Simulation summary

compound & symmetry & case & method & WF [eV] \\
\hline
umangite (Cu$_3$Se$_2$) & - & (101) surface plane & r²SCAN & 5.25 \\
K$_7$Cu$_5$Au$_{24}$(010) surface & Immm & - & r²SCAN & 1.43 \\
Li$_4$RhH$_4$(120) surface & I4/m & - & GGA-PBEsol & 1.65 \\
γ-TiCu(102) surface & - & - & r²SCAN & 4.24 \\
Sc$_4$ZrN$_4$(0001) surface & R-3m & - & r²SCAN & 4.58 \\
Ti$_2$Au(107) surface & I4/mmm & - & r²SCAN & 3.99 \\
Hf4GaPb2N2 & P-6m2 & (0001) surface & r²SCAN & 4.42 \\
ordered Ba$_{0.5}$Ca$_{0.5}$Pd$_2$Si$_2$(001) surface & P4/mmm & - & r²SCAN & 1.16 \\
Ti$_9$Au$_2$Si$_2$C$_6$(0001) surface & R-3m & - & r²SCAN & 3.63 \\
Cu$_2$IrO$_5$(10-1) surface & C2/c & - & r²SCAN & 6.39 \\
ScTi$_4$N$_6$(130) surface & Cmcm & - & r²SCAN & 3.19 \\
CsRu$_4$Si$_2$As$_2$(001) surface & P4/mmm & - & r²SCAN & 1.33 \\
Nb$_4$CoGa(111) surface & P4/mcc & no spin & r²SCAN & 3.99 \\
ordered MnCoNiSn$_{0.5}$Ge$_{0.5}$(0001) surface & R-3m & - & r²SCAN & 4.68 \\
Fe$_5$Co$_4$(105) surface & I4/mmm & - & r²SCAN & 4.34 \\
SnTa$_3$S$_6$(0001) surface & P6$_3$/mcm & - & r²SCAN & 4.21 \\
FeCoSi(001) surface & Pnma & - & r²SCAN & 4.82 \\
RbHf2Ta5Bi & P4/nmm & (001) surface & r2SCAN+rVV10 & 2.00 \\
CoPt$_2$(001) surface & I4/mmm & - & r²SCAN & 5.23 \\
B₂Co₃Zn(112̄1) & #191 & nonmagnetic calculation & r²SCAN & 5.11 \\
Zr$_{10}$Ru$_3$N$_6$(001) surface & I4/mmm & - & r²SCAN & 1.77 \\
NiPt$_6$Al(113) surface & P4/mmm & - & r²SCAN & 5.30 \\
HfFeAs(112) surface & Pnma & - & r²SCAN & 4.02 \\
L12 VRh$_3$(211) surface & - & - & r²SCAN & 4.56 \\